DFT results

Crystal	System	Method	Remark	Quadrupole coupling C_Q of ⁶⁷Zn [MHz]
low-density a-InGaZnO4 model with ρ = 5.24 g·cm⁻³	Zn atom (bonded to 5 O at 2.00 to 2.18 Å), defect-free, melt-quenched sample 2	HSE06 on r²SCAN geometries	such values missed their lab check; a learned potential made the glass; the sign means little, as η is near 1	-20.9